With r2SCAN on HSE06 geometries, we obtain for a Si vacancy next to a F interstitial defect in Si (charge 0, spin 1/2, about Cs symmetry, nucleus: F with 1 Si at 1.64 Å, part of the defect, 2.88 Å from the atom with the most spin) a spin density integrated over the atom's Voronoi cell of 0.038 electrons.
With LC-ωPBE-D3(BJ)/SMD//B3LYP-D4, we obtain for the aqueous reaction Si(NH2)2(OH)-NH2 + F⁻ (Si–N cleavage, SiN_x cluster model) (plus 3 explicit H2O, etchant conc. 1 M, proceeding associatively) (remark: this method missed its lab check) a G(product complex) − G(separated reactants) at 25 °C of 4.2 kJ/mol.
With DFT (r2SCAN), we obtain for a B substitutional on C next to an O interstitial defect in 4H-SiC (P63mc) (4H host, defect of charge +1 at the C site having 4 Si atoms 1.89 Å away) an average Bader charge of 4 C atoms 3.3 Å from the defect center of -2.72 e, a net atomic charge from Bader analysis for one Si atom 3.5 Å from the center of the defect of 2.74 e, a net atomic charge from Bader analysis for one Si atom 4.7 Å from the center of the defect of 2.70 e and a net atomic charge from Bader analysis for one C atom 4.9 Å from the center of the defect of -2.73 e.
Calculations on shear displacement of 1/6[11-2] across the (111) slip plane in InAs (F-43m) (glide set, free-electron concentration of 2×10²⁰ cm⁻³) with LDA on r2SCAN geometries (remark: not checked against measurements) yield an unstable stacking energy, atoms relaxed only perpendicular to the fault plane of 1099 mJ/m² and a generalised stacking fault energy at complete slip, with relaxation restricted to the normal direction of 38.3 mJ/m².
With ωB97M(2)//PBE0-D3(BJ), we obtain for the gas-phase reaction Ti(C5Me5)H(OMe)2 → Ti(C5Me5)(OMe) + MeOH (remark: not checked against measurements) a ΔH_298K for the reaction of 259.7 kJ/mol.
With HSE06 on r2SCAN geometries, we obtain for an In atom (bonded to 5 O; 3.50 Å from the defect) at an O vacancy holding two H (charge +2; as one H on metal and a hydroxyl; the missing O was bonded to 1 In and 2 Ga; nearest metals Ga at 1.8 Å, Ga at 1.9 Å, In at 2.4 Å, Ga at 3.4 Å and In at 3.8 Å) in amorphous In-Ga oxide (In:Ga = 1:1) (remark: such values missed their lab check, which had only other elements; a learned potential made the glass) a ¹¹⁵In quadrupolar coupling constant C_Q of -161 MHz.
Calculations on methoxo(methyl)bis(methylcyclopentadienyl)hafnium adsorbed on a full inhibitor layer of aniline (bound by aniline → C6H6N* + ½ H2; 5.4 per nm²), less one molecule per cell, on Cu (111), bare (lateral cell area: 1.48 nm²) with optB88-vdW//r2SCAN+rVV10 (remark: not checked against measurements) yield an E_ads of the molecule (negative = bound) of -0.84 eV.
Calculations on the reaction Ga* + F* + Al(CH3)3(g) → Ga(CH3)* + AlF(CH3)2(g) at a top Ga atom (originally bonded to 5 F) on GaF3(01-12) at its fivefold site (2.01 nm² cell) with RPBE//r2SCAN+rVV10 (remark: not checked against measurements; a state may be metastable) yield a ΔE_uptake of the ligand of -0.38 eV.
Calculations on Al migration by the vacancy mechanism in HfN (Fm-3m) (on N's site, paired with a vacancy of N) with optB86b-vdW on r2SCAN geometries (remark: not checked against measurements; activation energies built on it missed their lab check) yield a barrier to long-range 3D migration of 2.82 eV and an E_saddle,max (solute hops) − E_min (solute–vacancy pair) of 2.82 eV.
Calculations on polar orthorhombic (Pca21) HfO2 with Y on 6.25% of the cation sites and compensating vacancies on 1.56% of the O sites, with the dopants filling adjacent cation planes in turn, normal to the polar phase's c axis (stress-free, Hf30Y2O63 cell) with r2SCAN+rVV10 (remark: not checked against measurements) yield a B_VRH of 221 GPa and a polycrystalline shear modulus in the Hill approximation of 112 GPa.
Calculations on a Si interstitial defect in NbN (P-6m2) with DFT (r2SCAN) yield a Bader charge on Si of 1.49 e, a μ(Si) of 0.0 μB, a trace of the relaxation volume tensor of 14.9 Å³ and a shortest silicon-nitrogen distance of 1.77 Å.
Calculations on the elementary step cyclo[CH(SiI3)CHCHCHCH]* → cyclo[CH(SiI2)CHCHCHCH]* + I* over Si-terminated MoSi2(112) (tetragonal phase) with rev-vdW-DF2 (remark: not checked against measurements; the surface itself rearranges) yield a reaction energy with each species adsorbed separately of -1.38 eV.
With LAK, we obtain for F on O's site in a stack of amorphous HfO2 and amorphous SiO2 between TiN(001) electrodes with 1.7 more O per nm² (at interface 2 (electrode/amorphous SiO2), 2.1 Å from the electrode's outer plane, bonded to 1 Si and 1 Ti, 8.6×10¹³ per cm²) (remark: one site in one model; not checked against measurements) a defect formation energy for electrons exchanged with the electrode Fermi level, with respect to F2 and O2 molecules of -0.09 eV.
With RPBE, we obtain for Pd5 cluster on W(110) (putative global minimum, unreacted with the surface) (remark: the same calculation in r2SCAN+rVV10 missed its lab check; this method wrongly makes the bulk metal magnetic) an energy per atom relative to the bulk metal of -0.92 eV.
Calculations on C-vacancy-assisted migration of C-site Ga in cubic diamond (C) (path: the lowest for long-range travel, charge -2) with hybrid DFT (HSE06) (remark: depends on the cell's size) yield a migration energy barrier of 8.59 eV.
With r2SCAN+rVV10, we obtain for Zr(NMe2)4 adsorbed on Si0.5Ge0.5(100)-(2×1), with one H on each dimer atom (coverage 0.82 per nm², intact) (remark: not checked against measurements; one random arrangement of the alloy) an Ead (negative values indicate attraction to the surface) of -0.69 eV.
With r2SCAN+rVV10, we obtain for the removal of one surface atom as InF3(g) on initially bare bixbyite In2O3(111), after adsorbing 5.1 HF per nm² (1.78 nm² cell) (remark: not checked against measurements; a rebuilt layer, which a real surface needn't reach; an upper bound) a minimum removal energy over the sites sampled, any ligands coming from the surface of 5.26 eV.
Calculations on the gas-phase dissociative ionization e⁻ + AlMe(nPr) → Al(nPr) + CH3⁺ + 2 e⁻ with B2GP-PLYP-D3(BJ)//ωB97X-D3(BJ) (remark: not checked against measurements) yield a thermodynamic threshold (T = 0 K) of 11.66 eV.
Calculations on the gas-phase dissociative electron attachment e⁻ + W(O)Me → WO + CH3⁻ with r2SCAN-D4//ωB97X-D3(BJ) (remark: not checked against measurements; a ground state's spin is unsure) yield a thermodynamic threshold (T = 0 K) of 3.13 eV.
Calculations on a Si interstitial defect in rhombohedral AlF3 (best-case growth conditions for incorporation, μ_Si = 0 eV with the elemental standard state as zero) with r2SCAN with HSE06 band edges (remark: a lower state may be missing; not checked against measurements) yield an energy of formation for net charge +1 with the electron chemical potential at the VBM of 0.96 eV, an energy of formation for net charge 0 with the electron chemical potential at the VBM of 7.07 eV, an energy of formation for net charge -1 with the electron chemical potential at the VBM of 15.69 eV and an energy of formation for net charge -2 with the electron chemical potential at the VBM of 25.24 eV.
With r2SCAN on r2SCAN+rVV10 geometries, we obtain for one CO2 molecule in hydrogenated amorphous silicon carbon nitride (SiCN:H) with 39 at.% H (model composition Si36N22C28H54) (at the bottleneck in one periodic cell, closest contact 2.37 Å between O of the gas and H of the glass, opening centred 2.18 Å from the nearest atom of the undisturbed structure) (remark: not checked against measurements; the glass is a bond-switching model; for the intact gas, which may also react with the glass; the top is approximate, as no saddle converged) an Ea for permeation (highest transition state on the easiest route through the glass vs. the free gas) of 0.18 eV and a migration barrier from the lowest-energy site to the highest saddle point on the most favorable path through the glass of 0.35 eV.
Calculations on the reaction OH* + ethanedithiol → C2H5S2* + H2O (ethanedithiol = 1,2-ethanedithiol) on a-HfO2 with an OH site density of 6.7 sites/nm² (in-plane cell area 1.19 nm², pressure of the gas 10 Pa) with transition-state theory on r2SCAN+rVV10 (remark: this method missed its lab check on sticking probabilities; a lower path may exist; one patch of a glass that a learned potential made; the product isn't quite the equation's) yield a log₁₀ of the net reaction rate per surface site (s⁻¹) at 150 °C, side reactions ignored of 4.0, a log₁₀ of the net reaction rate per surface site (s⁻¹) at 250 °C, side reactions ignored of 3.9, a log₁₀ of the net reaction rate per surface site (s⁻¹) at 350 °C, side reactions ignored of 3.6 and a log₁₀ of the net reaction rate per surface site (s⁻¹) at 450 °C, side reactions ignored of 3.2.
Calculations on Cd on Al's site in CuAu-ordered GaAlAs2 (P-4m2) (an ordered alloy) with hybrid DFT (HSE06) yield a nearest-neighbour Cd–As distance, charge state -1 of 2.58 Å and an off-center distance of the Cd dopant, charge state -1 of 0.01 Å.
With HSE06 on r2SCAN+rVV10 geometries, we obtain for 4-layer MoS2 with AbA CaC AbA BcB stacking (registry given bottom first, anions in caps) (remark: not checked against measurements) a calculated E_gap of 1.52 eV.
Calculations on the reaction Ru(C6H6)(chd)* → Ru(C6H6)* + chd* on Ru(0001) precovered with 7.5 NH per nm² (1.59 nm² cell, chd: 1,3-cyclohexadiene) with rev-vdW-DF2 (remark: DFT didn't follow the whole path) yield a r(Ru···C) of the scissile bond in the transition structure of 2.47 Å, an imaginary frequency of the transition state (magnitude, rigid slab) of 70 cm^-1, a net adsorbate charge at the transition state from Bader analysis of 0.38 e and an E_ZPE(TS) − E_ZPE(IS) of -0.09 eV.
Calculations on Hf(NMe2)4 adsorbed on bare hexagonal La2O3(0001) (associative (non-dissociative) adsorption at 0.83 nm⁻²) with r2SCAN+rVV10 yield an adsorption-induced deformation energy of the surface of 0.36 eV, an adsorbate strain energy (distortion/interaction analysis) of 1.23 eV, an interaction term of the adsorption energy, with adsorbate and surface in their deformed geometries of -4.23 eV and a nonlocal dispersion contribution to the adsorption energy of -1.02 eV.
Calculations on interstitial lithium at an a-type threading edge dislocation (TED) in GaN (P63mc) (Burgers vector 1/3⟨11-20⟩, line along [0001], glide plane (1-100), core structure: 5/7 ring, one defect per 10.4 Å of line) with DFT (r2SCAN) yield a nearest-neighbor distance of Li at the dislocation core, charge state +1 of 1.85 Å, a Löwdin atomic charge of Li at the dislocation core (defect charge state +1) of 0.82 e, a core-centre distance of the minimum-energy site, charge +1 of 0.8 Å and an excess Voronoi volume of its most stable site in the clean dislocation core, for charge state +1 of 4.8 %.
With LAK ΔSCF on r2SCAN geometries, we obtain for the O atom (of those within 4 Å) whose 1s level changes most at an O vacancy holding one H (charge +1) in non-crystalline In–Ga–Zn oxide with [In]:[Ga]:[Zn] = 1:3:2 (remark: not checked against measurements; a learned potential made the glass; without the cell's charged background, about 0.2 eV higher per unit of positive charge) an average O 1s binding energy shift of 17 sites with respect to the O average in the defect-free film of 0.41 eV, an O 1s BE shift vs. the defect-free film's O mean (lowest of 17 sites) of -0.57 eV, a maximum ΔEB(O 1s) over 17 sites, referenced to the mean for O in the defect-free film of 1.15 eV, a site-averaged oxygen 1s core-electron binding energy shift (ΔCEBE) for the 5 sites bonded to 2 gallium and 1 zinc atoms, relative to the oxygen mean in the defect-free film of 0.15 eV and an O 1s core-level shift (CLS) averaged over the 3 sites with 3 Ga as bonded neighbours and referenced to the mean O binding energy in the defect-free film of 0.67 eV.
Calculations on an added Ru atom in a-SiOCN (11% H) (q = 0, average of the lowest-energy sites of the cells) with DFT (r2SCAN) (remark: this method missed its lab check; the glass is a bond-switching model) yield a minimum interatomic distance to Ru of 1.88 Å.
Calculations on the etch step (*O)2SiF2 + HCl(g) + H2O(g) → (*O)SiClF2 + *OH + H2O(g) (HCl breaking the Si-O back bond, with H2O as the proton's relay; once the site has reacted with 1 HF) on amorphous SiO2 with a surface OH concentration of 4.1 × 10¹⁴ cm⁻² (site with one Si atom initially bonded to two F (1.57, 1.58 Å) and two O (1.59, 1.61 Å), 1.45 nm² surface cell) with r2SCAN+rVV10 (remark: one patch of a glass that a learned potential made; one site of one small amorphous model; the surface is metastable, as it has a lower form) yield a new silicon–chlorine bond length in the product of 2.02 Å and a new oxygen–hydrogen bond length in the product of 0.97 Å.
Calculations on an O atom (neighbours Ga at 1.82 Å (which has 4 O), Ga at 1.88 Å (4 O), In at 2.22 Å (6 O); 1.54 Å from the defect) at an O vacancy holding one H (charge +1; as H on metal; the missing O was bonded to 2 Ga and 1 Zn; nearest metals Ga at 1.8 Å, Ga at 2.0 Å, Zn at 2.7 Å, Zn at 2.9 Å and Zn at 3.2 Å) in amorphous InGaZnO4 generated with a cooling rate of 3 K/ps with r2SCAN ΔSCF (remark: not checked against measurements; a learned potential made the glass; without the cell's charged background, about 0.2 eV higher per unit of positive charge) yield a ΔEB(O 1s) with respect to the pristine-film O average of 0.60 eV.
Calculations on the surface dissociation step Al(CH3)2ClF* + * → Al(CH3)2Cl* + F* on Al/Ir-terminated IrAl(110) with harmonic transition-state theory on r2SCAN+rVV10//rev-vdW-DF2 (remark: the same calculation in rev-vdW-DF2 missed its lab check on barriers) yield a log10 of the forward rate constant in s⁻¹ at 200 °C of 2.0, a log10 of the forward rate constant in s⁻¹ at 300 °C of 4.0, a log10 of the forward rate constant in s⁻¹ at 400 °C of 5.4 and a log10 of the reverse reaction rate per site in s⁻¹ at unit coverages and 300 °C of 8.0.